Calculated properties

- ZnAl (Cm): r2SCAN meta-GGA energy width ΔE of the hyperbolic window 0.00 eV, average interband ε₂ between 800 and 2500 nm 32
- Ni6GeB2 (Immm): r2SCAN meta-GGA energy width ΔE of the hyperbolic window 0.00 eV, average interband ε₂ between 800 and 2500 nm 50
- NiPd2 (I4/mmm): r2SCAN meta-GGA energy width ΔE of the hyperbolic window 0.00 eV, average interband ε₂ between 800 and 2500 nm 39
- YAg2 (Imma): r2SCAN meta-GGA energy width ΔE of the hyperbolic window 0.00 eV, average interband ε₂ between 800 and 2500 nm 44
- Hf2Au2Al (Cmmm): r2SCAN meta-GGA energy width ΔE of the hyperbolic window 0.00 eV, average interband ε₂ between 800 and 2500 nm 38
- Zr2Pt2Zn15 (R-3m): r2SCAN meta-GGA energy width ΔE of the hyperbolic window 0.00 eV, average interband ε₂ between 800 and 2500 nm 51
- SrMg6Ga4 (P-6m2): r2SCAN meta-GGA energy width ΔE of the hyperbolic window 0.00 eV, average interband ε₂ between 800 and 2500 nm 50
- Mg2Ag3Ga2 (Immm): r2SCAN meta-GGA energy width ΔE of the hyperbolic window 0.00 eV, average interband ε₂ between 800 and 2500 nm 49
- Sc4Pd3Au (R-3m): r2SCAN meta-GGA energy width ΔE of the hyperbolic window 0.00 eV, average interband ε₂ between 800 and 2500 nm 10
- BaMgAg2In2 (P-3m1): r2SCAN meta-GGA energy width ΔE of the hyperbolic window 0.62 eV, average interband ε₂ between 800 and 2500 nm 23
- CuIn2Ga8 (P4/mmm): r2SCAN meta-GGA energy width ΔE of the hyperbolic window 0.00 eV, average interband ε₂ between 800 and 2500 nm 94
- Y2Mg7 (Cmcm): r2SCAN meta-GGA energy width ΔE of the hyperbolic window 0.00 eV, average interband ε₂ between 800 and 2500 nm 55
- SnBi3Sb4 (Amm2): r2SCAN+rVV10 energy width ΔE of the hyperbolic window 0.19 eV, average interband ε₂ between 800 and 2500 nm 49
- Y2Pt4InSn3 (P-4m2): r2SCAN meta-GGA energy width ΔE of the hyperbolic window 0.00 eV, average interband ε₂ between 800 and 2500 nm 28
- MgZn4Ga5 (C2/m): r2SCAN meta-GGA energy width ΔE of the hyperbolic window 0.00 eV, average interband ε₂ between 800 and 2500 nm 74
- ZrCu4 (I4/m): r2SCAN meta-GGA energy width ΔE of the hyperbolic window 0.00 eV, average interband ε₂ between 800 and 2500 nm 34
- Ca2Pd5Ga4 (Fmmm): r2SCAN meta-GGA energy width ΔE of the hyperbolic window 0.00 eV, average interband ε₂ between 800 and 2500 nm 42
- YCuSi (P63/mmc): r2SCAN meta-GGA energy width ΔE of the hyperbolic window 0.17 eV, average interband ε₂ between 800 and 2500 nm 31
- Hf4ZnC2Bi (P-6m2): r2SCAN meta-GGA energy width ΔE of the hyperbolic window 0.00 eV, average interband ε₂ between 800 and 2500 nm 38
- Y2Ni3Zn (P63/mmc): r2SCAN meta-GGA energy width ΔE of the hyperbolic window 0.00 eV, average interband ε₂ between 800 and 2500 nm 42
- Ba2AuZn4Ga3 (P-4m2): r2SCAN meta-GGA energy width ΔE of the hyperbolic window 0.00 eV, average interband ε₂ between 800 and 2500 nm 37
- LaYCu2 (Amm2): r2SCAN meta-GGA energy width ΔE of the hyperbolic window 0.00 eV, average interband ε₂ between 800 and 2500 nm 45
- BaSr3Al8 (R3m): r2SCAN meta-GGA energy width ΔE of the hyperbolic window 0.00 eV, average interband ε₂ between 800 and 2500 nm 38
- NbRh5Zn2 (I4/mmm): r2SCAN meta-GGA energy width ΔE of the hyperbolic window 0.00 eV, average interband ε₂ between 800 and 2500 nm 55